Compound & Case & Theory & Remark & Activation energy from the adsorbed state [eV] & ΔE_TS (relative to the separated reactants) [eV] & E_b,rev [eV] & Overall barrier (largest rise from any state to a later one) [eV] \\
\hline
α-cristobalite SiO2(101) with 4.9 ≡Si-OH per nm² (one OH per surface Si bearing it) & etch step (*O)2SiF2 + H(g) → (*O)SiHF2 + *O• (H• breaking the Si-O back bond, from the Si side; once the site has reacted with 1 HF), cell area 1.63 nm² & r2SCAN+rVV10 & this method missed its lab check on barriers; semilocal DFT tends to lower or remove radicals' barriers & 2.22 & 2.14 & 0.41 & 2.22 \\